Calculated properties

Pb2HfRuO6 [P4/mmm], at 6 GPa
functional: PBE
atomic volume: 13.1 Å³ per atom

tetragonal Pd3Ru2Si10 [I4/mmm]
functional: LDA
atomic volume: 15.2 Å³ per atom

monoclinic S2SeZn3 [Cm], uniaxial strain ε = -0.8% along [100]
functional: PET-MAD-S 1.6 (machine-learned potential)
atomic volume: 20.6 Å³ per atom

tetragonal ordered Si0.5Ge0.5O2 [I41md], uniaxial strain ε = -2% along [001]
functional: r2SCAN
atomic volume: 8.5 Å³ per atom

trigonal ordered In0.5Ga0.5Sb [P3m1], +1% equibiaxial strain in (0001)
functional: PBE+D3
atomic volume: 33.0 Å³ per atom

orthorhombic HoMn2O6Sr [Pmn21]
functional: PBE+U
atomic volume: 11.6 Å³ per atom

monoclinic Co2GeS2Se [P21], +1.2% equibiaxial strain in (010)
functional: PBEsol
atomic volume: 14.3 Å³ per atom

monoclinic HfN6Ti2V3 [C2/m], uniaxial strain ε = +1% along [001]
functional: PBEsol
atomic volume: 9.3 Å³ per atom